[HSE06] BeZn6Te7 (R3): computed energy gap = 2.4 eV
[r2SCAN] Zr2TiWSi4 (Pm), (001) plane strained biaxially by +0.75%: density of electronic states g(E) within roughly 0.2 eV on either side of the Fermi level = 0.485 states/eV per atom, ΔE vs. the undeformed cell = 1.607 meV atom⁻¹, direction-averaged in-plane stress σip (positive for tension) = 2.180 GPa